DFT results

TaNbSi2 (R-3m, no. 166), at 4 GPa / PBEsol / density of states within about 0.2 eV of the Fermi energy: 0.625 states/eV per atom / mean Fermi speed: 5.081 10⁵ m/s
Ni3Sn (R-3m, no. 166) / PBE / density of states within about 0.2 eV of the Fermi energy: 1.365 states/eV per atom / mean Fermi speed: 1.849 10⁵ m/s / spin polarization near EF: -58.16 % / highest spin moment of any atom: 0.675 μB